triclinic HfTa7O20 (space group P1) / DFT-r2SCAN / formation energy -3.05 eV/atom
orthorhombic Ra2MgH2S2 (space group Pnma) / DFT-HSE06 / formation energy -1.26 eV/atom
triclinic LiGeS2 (space group P-1) / DFT-HSE06 / formation energy -0.79 eV/atom
cubic MnCoOsAl (space group F-43m) / DFT-r2SCAN / formation energy -0.33 eV/atom
orthorhombic nickel monoaluminide (space group Pnma) / DFT-r2SCAN / formation energy -0.57 eV/atom [observed: NiAl (Pm-3m): formation enthalpy -117.6 kJ/mol (298 K)]
trigonal Hf5Tl2B8 (space group P-3m1) / DFT-r2SCAN / formation energy -0.81 eV/atom
cubic CsAu4Sb12 (space group Im-3) / DFT-r2SCAN / formation energy -0.08 eV/atom
orthorhombic Sc4Os3In (space group Cmmm) / DFT-r2SCAN / formation energy -0.49 eV/atom
cubic Hf4C3N (space group Pm-3m) / DFT-r2SCAN / formation energy -1.35 eV/atom
monoclinic Li2CoO3 (space group C2/m) / r2SCAN+U / formation energy -1.68 eV/atom
orthorhombic Nb11ReSi24 (space group C222) / DFT-r2SCAN / formation energy -0.51 eV/atom
tetragonal NaLa(CN2)2 (space group I422) / DFT-r2SCAN / formation energy -0.80 eV/atom